Computed values

## Ni2RuMo [I-4m2]
DFT-HSE06 results
lowest optical-branch frequency at the BZ center (negative for an imaginary mode): 124.9 cm⁻¹

## ordered CdSe0.5S0.5 [P3m1], 4:4 superlattice
PET-MAD-S 1.6+D3(BJ) (machine-learned potential) results
volume per atom: 26.6 Å³/atom

## Au5Ti [Cmmm], at 5 GPa
CHGNet 0.3.0 (machine-learned potential) results
remark: without LO-TO splitting
highest phonon wavenumber at q = 0 (without LO–TO splitting): 173 cm⁻¹

## Ca4Ba2SeS5 [C2/m]
DFT-r2SCAN results
hole conductivity effective mass (directional harmonic mean): 0.538 m_e
max. Γ phonon freq. (computed cell): 270.9 cm⁻¹

## SnHgCuNaSSe3 [P1]
HISS+SOC results
hole conductivity effective mass (directional harmonic mean): 0.382 m_e
formation energy referenced to the Cm phases of Na2HgSnSSe3 and Cu2HgSnSSe3: 17.72 meV atom⁻¹

## ZnSr4O5 [I4], in the Ca4ZnO5 lattice
DFT-HSE06 results
mean nearest-neighbour (NN) spacing: 2.190 Å
average nearest-neighbor distance at the 6-coordinate Sr site: 2.395 Å

## Ac2Cs2SeS3 [Pm], ε_[100] = +1.6%, uniaxial
DD-RSH-CAM results
computed bandgap: 4.24 eV

## LiO [P-62m], +2% uniaxial strain along [1-100]
DFT-PBEsol results
lowest optical-branch frequency at the BZ center (negative for an imaginary mode): 104.5 cm⁻¹
average lattice thermal conductivity at 300 K: 6.090 W/m-K
phonon thermal conductivity perpendicular to the c-axis at 300 K: 5.290 W/m-K
lattice thermal conductivity in the c direction at 300 K: 7.688 W/m-K
isotropic average of the lattice thermal conductivity tensor at 300 K in the absence of isotopic disorder: 6.111 W/m-K